Computed values

Crystal & Space group & Case & Functional & Result & measured \\
\hline
ordered SnGe$_{0.5}$Si$_{1.5}$N$_4$ & Pm & (010) plane strained biaxially by -2% & PBE0@PBE & calculated energy band gap 4.06 eV & - \\
cubic La2O3 & Ia-3 & - & PBEsol & calculated lowest direct bandgap 3.554 eV & La2O3 (C-form, Ia-3): optical gap = 5.6 eV (film, onset of strong absorption, UV absorption edge) \\
ordered Al$_{0.5}$In$_{0.5}$GaO$_3$ & P$\bar{3}$m1 & - & PBEsol & bulk modulus K 197 GPa & - \\
Ba$_2$PbSnO$_6$ & P4/mmm & (001) plane strained biaxially by -0.75% & PBEsol & V/N 14.8 Å³ per atom & - \\